compound; space group; case; functional; bulk modulus [GPa]
barium tantalum oxide BaTaO3; Pm-3m; -; r²SCAN+rVV10; 201
calcium copper oxide CaCu7O8; P4_2/m; -; r²SCAN+U; 165
Cu3GeTa2NbO11; C2/c; -; r²SCAN+U; 217
hafnium molybdenum carbide Hf2Mo2C3; C2/m; -; DFT (r2SCAN); 223
CoNi2Pt2; C2/m; -; r²SCAN+rVV10; 234
Na2Hg7; R-3m; no spin; DFT (r2SCAN); 27
Ti4Ge2N7; R-3m; -; r²SCAN+rVV10; 152
iron tantalum oxide FeTaO4; I4_1md; -; r²SCAN+U; 222
Mn2Cr3Li13Si10HF10; P4/mmm; -; DFT (r2SCAN); 102
Sr-Mg-Zn compound Sr6Mg23Zn; Fm-3m; -; DFT (r2SCAN); 31
Al6Tl4Na4Si6O24BrF; P2; -; DFT (r2SCAN); 56
NaSnBr3; R3c; -; r²SCAN+rVV10; 13
AuBaSbTe3; P2_1/c; -; DFT (r2SCAN); 25
gallium vanadium oxide GaVO4; P2/c; -; DFT (r2SCAN); 14
Ru-Pt-In compound RuPtIn2; Fm-3m; -; r²SCAN+rVV10; 175
Be2AlF7; P312; -; DFT (r2SCAN); 58
ordered CoSb2.25As0.75; R3; -; r²SCAN+rVV10; 102
AlGaLiAsTe2; Cmc2_1; -; r²SCAN+rVV10; 42
ZnGeO3 ilmenite; -; -; DFT (r2SCAN); 195
magnesium mercury cadmium telluride MgHg2CdTe4; I-42m; -; r²SCAN+rVV10; 42
NaLi7Cu4Pb2Sn2; P-42m; -; DFT (r2SCAN); 51
Na6Fe3P4O16; P-1; -; r²SCAN+U; 74
Ag5Li3Si4P8; P2; -; DFT (r2SCAN); 78
cobalt tin tantalum oxide CoSnTa2O8; P-42_1m; -; r²SCAN+U; 210
CdSeS; P213; -; r²SCAN+rVV10; 65
OF7P; P-1; -; r²SCAN+rVV10; 11
In6Cu3TlSiTe13; P1; -; r²SCAN+rVV10; 25
IrSbAs; P2_1/c; -; r²SCAN+rVV10; 155
lithium copper tantalum telluride Li2CuTaTe4; P-42m; -; DFT (r2SCAN); 12
MgMo2C3; P63/mmc; -; DFT (PBEsol); 244
NaFe2PtO4; P-3m1; -; r²SCAN+U; 153
Sr2PH; P2_1/c; -; r²SCAN+rVV10; 41